First-principles data

At the r²SCAN level, Co5Ni2 (space group C2/m) shows a largest atomic moment of 1.98 μB, a magnetisation of 1.65 T, a size of the spin polarisation at Fermi level of 67 % and a lead of parallel spins over the best other order of 108 meV per magnetic atom.

According to r²SCAN, orthorhombic OV (space group Pmmn) has a largest atomic moment of 2.05 μB, a magnetisation of 0.00 T and a lead of parallel spins over the best other order of -455 meV per magnetic atom.